{"formula": "O-covered Mo(110) (0.50 ML, threefold sites, 2×1)", "case": "Zr atom (in C9H24N3Zr; bonded to 3 N, H and C, and to 2 O of the surface) of reacted Zr(NEtMe)4 (split into C9H24N3Zr (on Mo and O) and C3H8N (on Mo)), surface coverage 0.55 nm⁻²", "xc": "r2SCAN+rVV10", "remark": "other products may be lower", "Zr-N bond length (min) [Å]": 2.07, "longest Zr-N bond distance [Å]": 2.38, "zirconium–hydrogen bond length [Å]": 2.19, "zirconium–carbon bond length [Å]": 2.55, "closest Zr–O contact distance to the surface [Å]": 2.20, "max. Zr-O bond length (adsorbate-substrate) [Å]": 2.33}